formula  space group  method  shear sound speed (polycrystalline) [km/s]  Debye temperature from elastic constants [K]
Zn4SeS2Te  Cm  PET-MAD-S 1.6 (machine-learned potential)  2.444  287.5